First-principles data

Mg2CdHgTe4 (space group P3m1, No. 156), +2% isotropic strain within the (0001) plane | HSE06 | lattice parameter a: 4.703 Å | c lattice constant: 14.80 Å | crystallographic density D_x: 5.108 g cm⁻³ | average nearest-neighbor distance: 2.834 Å | minimum first-shell coordination distance d_min of Te: 2.808 Å | distance from Te to its farthest first-shell neighbor: 2.863 Å